Calculated properties

When the step in which adsorbed (CH3)2NNH2 and adsorbed O react to give adsorbed CH3N(CH2)NH2 and adsorbed OH on Ru(0001) is calculated with optB88-vdW//rev-vdW-DF2 (remark: the same calculation in rev-vdW-DF2 missed its lab check), the Ea relative to separately adsorbed reactants is 1.48 eV.
We ran RPBE//rev-vdW-DF2 on the step in which adsorbed N(CH3)3 and adsorbed O react to give adsorbed CH3N(CH2)CH3 and adsorbed OH on Mo(110) and found that its Ea relative to separately adsorbed reactants is 1.59 eV.